PBEsol on HSE06 geometries predicts that the O-Hf pair (O_i–Hf_In) in IGZO (P2/m) (Ga and Zn ordered in rows, charge 0, spin 1/2, on the In site with 6 O at a mean 2.19 Å, about Cs symmetry, nucleus: In with 6 O at 2.13 to 2.28 Å, 3.04 Å from the atom with the most spin, mean of 2 alike) (remark: this charge is never the stable one) has an e²Qq/h of ¹¹⁵In of -183 MHz and a site spin magnetisation (Voronoi-cell integration) of 0.000 electrons.